Sulfur substituting for oxygen adjacent to aluminum substituting for silicon in α-quartz silica (P3_221) (charge 0, spin 1/2, about C1 symmetry, nucleus: Al with 3 O at 1.69 to 1.71 Å and 1 S at 2.33 Å, part of the defect, 2.33 Å from the atom with the most spin) was studied in HSE06, where its aluminum-27 nuclear quadrupole coupling eQV_zz/h equals 20.0 MHz, its asymmetry parameter of the electric-field-gradient (EFG) tensor equals 0.27, its net unpaired spin inside the atomic Voronoi polyhedron equals -0.006 electrons, its s-orbital spin population in the atom's PAW sphere equals -0.002 electrons, its atomic p spin population ρp (PAW sphere) equals -0.003 electrons and its integrated d spin density inside the atomic PAW sphere equals -0.002 electrons.

Scandium substituting for hafnium adjacent to carbon substituting for oxygen in ferroelectric orthorhombic hafnium oxide (charge 0, spin 1/2, on the O site with 3 Hf at a mean 2.10 Å, about C1 symmetry, nucleus: Hf with 7 O at 2.03 to 2.25 Å, 4.64 Å from the atom with the most spin) was studied in HSE06 (remark: this charge is never the stable one; the electron may be partly the host's own; the isotropic part lacks core polarization), where its principal component of A(¹⁷⁷Hf) with the smallest absolute value equals 9.88 MHz, its ¹⁷⁷Hf A-tensor eigenvalue of intermediate magnitude equals 10.1 MHz and its largest-magnitude principal value of the ¹⁷⁷Hf hyperfine tensor equals 11.7 MHz.

Within r²SCAN + one-dimensional multiphonon theory with HSE06 coupling, the oxygen vacancy in θ-alumina (on the O site with 3 Al neighbours at a mean 1.79 Å, net spin 0 μB at charge 0 and 1 μB at charge -1) (remark: one charge would lose its carrier to a band; such values missed their lab check badly, and real capture can be far faster) is found to have a direct nonradiative multiphonon electron capture cross section at T = 300 K, initial charge state 0 of 1.9e-19 cm².

Within HSE06, antimony substituting for nitrogen in aluminum nitride (AlN) (charge -1, spin 1/2, about Cs symmetry) is found to have a total aluminum spin population of 0.64 electrons, a total nitrogen spin population of 0.36 electrons and a total antimony spin population of 0.00 electrons.

The reaction PH2C(CH3)3(g) → PH2* + C(CH3)3* (dissociative adsorption; PH2 goes to the Si rest atom and C(CH3)3 to the Si adatom) at an adatom and the nearest rest atom (bare Si and bare Si) on clean (111) surface of silicon in its 2×2 adatom reconstruction (1.54 nm² cell) was studied in rev-vdW-DF2//r²SCAN+rVV10 (remark: not checked against measurements; the surface has already gained unpaired spins), where its adsorption energy before reaction (negative if bound) equals -0.95 eV.

the short-circuited W(110)/Pca2_1-Hf0.5Zr0.5O2(001)/W(110) heterostructure (8 cation planes thick, ordered alloy, bcc W strained to fit the film, single domain, polarization counted from cubic fluorite, with Sn in place of all the outermost cations at its top interface, polarized toward the top interface) was studied in RPBE on r²SCAN+rVV10 geometries (remark: not checked against measurements; an interface reacted), where its top-contact Schottky barrier for electrons minus that of the stoichiometric contact equals 0.41 eV.